Simulation summary

The (110) surface of Ni4Cu in I4/m (11.7 Å film) was studied in vdW-DF-cx, where its work function Φ equals 4.2 eV.

Within r2SCAN, the CsBiN(110) surface in C2/m (9.2-Å-thick slab) is found to have a work function Φ of 2.0 eV.

Within HSE06, Ru11Rh3 in P3m1 is found to have a single-crystal elastic constant C33 of 684.4 GPa, a single-crystal elastic constant C44 of 148.7 GPa and a Poisson's ratio νH in the Hill approximation of 0.277.

Within r2SCAN+rVV10, the (101) surface of Tl2SeBr6 in I4/m (11.8 Å film) (remark: doubtful: it includes the strain energy of another functional's geometry) is found to have a γ_surf of 0.1 J/m².

Within r2SCAN, O substituting for N in Hf4ZnN2S in P-6m2 (1 in 8) is found to have a lattice parameter a of 3.271 Å, a unit-cell edge length c of 12.84 Å, a ⟨dNN⟩ (dopant site, 6-fold coordination) of 2.297 Å and a per-atom volume change ΔV/V0 of -0.019 %.

The point defect Y_Ba (site 3 of 4) in Ba7In3O2 in P2/m (1 out of 14) was studied in PBEsol, where its substitutional energy equals -0.3 eV.

Within DD-RSH-CAM, MgHfTiO5 in Cmc21 is found to have a calculated bandgap energy of 6.5 eV.

Within MACE-MPA-0 (machine-learned potential), the (110) surface of Co3Al2Si in P4/mmm (5.9 Å film) is found to have a γ_surf of 1.7 J/m².

A sheet of Nb2Te in P4/nmm (1L nanosheet) was studied in r2SCAN+D3(BJ), where its ΔEf equals -0.3 eV per atom.

Within r2SCAN+rVV10, the IrIn2BiO8(010) surface in Cmmm (3.5-Å-thick slab) (remark: not the ground state) is found to have an ionization potential (IP) of 5.8 eV.

Within r2SCAN+rVV10, the Li4SrBi2(11-20) surface in R-3m (9.5-Å-thick slab) is found to have a calculated bandgap energy of 1.1 eV.

the MgZr2In(100) surface in I4/mmm (10.9-Å-thick slab) was studied in r2SCAN-L, where its electronic density of states near the Fermi level (within about 0.2 eV) equals 1.160 states/eV per atom.